[DFT-HSE06] (001)Ge/HfO2 structure, Ge atom (bonded to 1 Cl at 2.22 Å and 3 Ge at 2.43 to 2.55 Å; bonded to the added Cl; 0.8 Å into the Ge from the interface) at a Ge dangling bond (backed by three Ge) with added Cl (charge 0; 0.2 Å into the amorphous HfO2 from the interface) in a stack (remark: one small model of the interface; includes a wider rearrangement of the stack): Ge IAO charge (ground state) = 0.23 e